Task: estimate the HSE result for the (110) face of orthorhombic Zn₂MgTe₃ (space group Cmc2₁, No. 36) (12.8 Å thick).
Answer: electron affinity χ 3.11 eV

Task: estimate the BEEF-vdW result for the (100) surface of Cs3Ag2Cl3Br2 (space group I4/mmm) (10.2 Å film).
Answer: IP 5.32 eV

Task: estimate the MS-B86bl result for the (100) face of tetragonal AgCsBr₂ (space group P4/nmm, No. 129) (10.4 Å thick).
Answer: surface energy 0.09 J m⁻²

Q: What does GGA-PBEsol give for Ga_{In} (site 3 of 3) in orthorhombic In₃N₂P (space group Cmc2₁, No. 36) (1 out of 12)?
A: The average DOS within approximately ±0.4 eV of the Fermi level is 0.064 states/eV per atom.

Task: estimate the HSE result for the (100) face of tetragonal RuCaBN (space group P4/nmm, No. 129) (7.1 Å thick) (remark: doubtful: it includes the strain energy of another functional's geometry).
Answer: surface energy 1.70 J m⁻²

Task: estimate the LDA result for the (100) face of orthorhombic YAsO (space group Imm2, No. 44) (7.8 Å thick).
Answer: surface energy 1.04 J m⁻²

Task: estimate the HSE result for the (0001) face of rhombohedral Sn₂Ni₃Au₂ (space group R-3m, No. 166) (13.5 Å thick) (remark: doubtful: it includes the strain energy of another functional's geometry).
Answer: surface energy 1.07 J m⁻²

Q: What does PET-OMat-S+D3(BJ) (machine-learned potential) give for monoclinic MoWS₂Te₂ (space group Pm, No. 6)?
A: The cell volume per atom is 20.5 Å^3/atom.